DFT results

PBEsol predicts that the tantalum boride TaB$_{2}$ [R$\bar{3}$m] has a ρ of 12.14 g/cm³ and a density of states at the Fermi level of 0.23 per eV per atom. Experiment gives TaB2 (P6/mmm) a density of 12.58 g/cm³.

r2SCAN predicts that the Li-Pd-Ag compound Li$_{2}$PdAg$_{2}$ [R$\bar{3}$m] has a ρ of 7.25 g/cm³, a decomposition energy (negative if stable) of 29 meV per atom, an E$_{coh}$ of 2.82 eV per atom and a density of states at the Fermi level of 0.26 per eV per atom.

r2SCAN gives Cr$_{2}$SiO$_{5}$ [I4$_{1}$/amd] a ρ of 4.08 g/cm³, a decomposition energy (negative if stable) of 7 meV per atom and an E$_{coh}$ of 5.88 eV per atom.

r2SCAN gives the rubidium palladium phosphide RbPd$_{2}$P$_{2}$ [P4/mmm] a ρ of 5.26 g/cm³, a decomposition energy (negative if stable) of 98 meV per atom, an E$_{coh}$ of 3.63 eV per atom and a density of states at the Fermi level of 0.67 per eV per atom.

r²SCAN+rVV10 predicts that BiInSi2Te6 [P312] has a ρ of 5.85 g/cm³, a decomposition energy (negative if stable) of 1 meV per atom and an E$_{coh}$ of 3.24 eV per atom.

r²SCAN+rVV10 predicts that BaTiTeO$_{6}$ [Pmc2$_{1}$] has a ρ of 5.83 g/cm³, a decomposition energy (negative if stable) of 59 meV per atom and an E$_{coh}$ of 5.41 eV per atom.

r2SCAN gives the copper nickel oxide CuNi$_{2}$O$_{4}$ [Fd$\bar{3}$m] a ρ of 6.09 g/cm³, a decomposition energy (negative if stable) of -15 meV per atom, an E$_{coh}$ of 4.51 eV per atom and a density of states at the Fermi level of 0.62 per eV per atom.

r2SCAN predicts that delafossite CuGaO2 [R-3m] has a ρ of 6.30 g/cm³, a decomposition energy (negative if stable) of -12 meV per atom and an E$_{coh}$ of 4.61 eV per atom. In the lab, it shows a density of 6.034 g/cm³ (X-ray).

r²SCAN+rVV10 gives KLi$_{2}$Al$_{3}$AsP$_{3}$ [Imm2] a ρ of 2.51 g/cm³, a decomposition energy (negative if stable) of 88 meV per atom and an E$_{coh}$ of 3.61 eV per atom.

r2SCAN predicts that the lanthanum thorium copper arsenide LaTh$_{2}$CuAs$_{4}$ [I$\bar{4}$2d] has a ρ of 8.35 g/cm³, a decomposition energy (negative if stable) of 25 meV per atom and an E$_{coh}$ of 5.25 eV per atom.

r2SCAN predicts that Mg$_{3}$NbN$_{3}$F [Pmmm] has a ρ of 4.55 g/cm³, a decomposition energy (negative if stable) of 98 meV per atom, an E$_{coh}$ of 4.92 eV per atom and a density of states at the Fermi level of 0.15 per eV per atom.

r2SCAN predicts that NiTiTe2 [P-3m1] has a ρ of 7.27 g/cm³, a decomposition energy (negative if stable) of 181 meV per atom, an E$_{coh}$ of 3.96 eV per atom and a density of states at the Fermi level of 0.30 per eV per atom.

r2SCAN gives the zinc palladium oxide Zn$_{2}$PdO$_{3}$ [P$\bar{4}$m2] a ρ of 6.54 g/cm³, a decomposition energy (negative if stable) of 27 meV per atom and an E$_{coh}$ of 3.85 eV per atom.

r2SCAN gives the bismuth molybdenum oxide Bi$_{2}$MoO$_{6}$ [Pca2$_{1}$] a ρ of 8.07 g/cm³, a decomposition energy (negative if stable) of -18 meV per atom and an E$_{coh}$ of 4.77 eV per atom. As measured, it has a density of 8.26 g/cm³ (γ, observed density).

r²SCAN+U predicts that GeO$_{2}$ [P$\bar{3}$m1] has a ρ of 5.06 g/cm³. When GeO2 (amorphous) is measured, the density is 3.65 g/cm³ (293 K).

r2SCAN gives the tantalum molybdenum sulfide TaMo$_{2}$S$_{6}$ [Cmcm] a ρ of 5.42 g/cm³, a decomposition energy (negative if stable) of 11 meV per atom, an E$_{coh}$ of 5.15 eV per atom and a density of states at the Fermi level of 0.37 per eV per atom.

r²SCAN+rVV10 predicts that Pb2Se5 [C2] has a ρ of 6.73 g/cm³, a decomposition energy (negative if stable) of 43 meV per atom and an E$_{coh}$ of 3.16 eV per atom.

PBEsol gives ScFeCo$_{4}$ZnGa [I4$_{1}$md] a ρ of 8.27 g/cm³, a decomposition energy (negative if stable) of 34 meV per atom and a density of states at the Fermi level of 0.30 per eV per atom.

r2SCAN predicts that Rb3ReO5 [P-3] has a ρ of 4.20 g/cm³, a decomposition energy (negative if stable) of 53 meV per atom and an E$_{coh}$ of 4.58 eV per atom.

r2SCAN gives the protactinium lead carbide Pa$_{2}$PbC [R$\bar{3}$m] a ρ of 13.12 g/cm³, a decomposition energy (negative if stable) of -32 meV per atom, an E$_{coh}$ of 6.18 eV per atom and a density of states at the Fermi level of 0.60 per eV per atom.

r2SCAN gives beta-ThSiO$_{4}$ a ρ of 7.21 g/cm³, a decomposition energy (negative if stable) of 13 meV per atom and an E$_{coh}$ of 7.28 eV per atom. In the lab, it shows a density of 7.18 g/cm³ (huttonite, X-ray cell).

r2SCAN gives Ba2Ta5Nb10O32 [R3] a ρ of 6.91 g/cm³, a decomposition energy (negative if stable) of 1 meV per atom and an E$_{coh}$ of 7.02 eV per atom.

r2SCAN gives the Ru-Zn-Sn compound RuZnSn [Fdd2] a ρ of 9.90 g/cm³, a decomposition energy (negative if stable) of 61 meV per atom and an E$_{coh}$ of 3.76 eV per atom.

r2SCAN predicts that MoSi2-type Zr2Pd [I4/mmm] has a ρ of 7.98 g/cm³, a decomposition energy (negative if stable) of -34 meV per atom, an E$_{coh}$ of 5.64 eV per atom and a density of states at the Fermi level of 0.61 per eV per atom. Measurements on Zr2Pd (amorphous) find a density of 7.85 g/cm³ (melt-spun metallic glass, nominal composition).

r²SCAN+U+rVV10 predicts that the magnesium nickel oxide Mg$_{3}$NiO$_{4}$ [I4/mmm] has a ρ of 4.42 g/cm³ and a decomposition energy (negative if stable) of -3 meV per atom.

r²SCAN+rVV10 gives 3R-WSe$_{2}$ a ρ of 9.13 g/cm³, a decomposition energy (negative if stable) of -612 meV per atom and an E$_{coh}$ of 5.21 eV per atom. When WSe2 (P63/mmc) is measured, the cohesive energy is 5.13 eV per atom (heats of formation). When WSe2 (hexagonal, P63/mmc) is measured, the density is 9 g/cm³.

r2SCAN predicts that CaDy16HfSe8S19 [Cm] has a ρ of 5.51 g/cm³ and a decomposition energy (negative if stable) of 42 meV per atom.

r2SCAN gives the magnesium zirconium hydride Mg$_{2}$ZrH$_{6}$ [P$\bar{3}$m1] (spin polarization neglected) a ρ of 3.03 g/cm³, an E$_{coh}$ of 2.92 eV per atom and a density of states at the Fermi level of 0.085 per eV per atom.

r2SCAN predicts that BaSrV2O6 [P63/mmc] has a ρ of 5.63 g/cm³, a decomposition energy (negative if stable) of 75 meV per atom, an E$_{coh}$ of 5.98 eV per atom and a density of states at the Fermi level of 0.24 per eV per atom.

r2SCAN predicts that the Pr-Co-Al compound Pr$_{2}$Co$_{3}$Al$_{9}$ [Cmcm] has a ρ of 5.11 g/cm³, a decomposition energy (negative if stable) of 39 meV per atom and a density of states at the Fermi level of 0.46 per eV per atom.

r2SCAN gives WOs [Pmma] a ρ of 20.73 g/cm³, a decomposition energy (negative if stable) of 154 meV per atom, an E$_{coh}$ of 7.92 eV per atom and a density of states at the Fermi level of 0.97 per eV per atom.

r2SCAN gives AgSi$_{2}$BP$_{4}$ [I$\bar{4}$2m] a ρ of 3.65 g/cm³, a decomposition energy (negative if stable) of 73 meV per atom and an E$_{coh}$ of 4.16 eV per atom.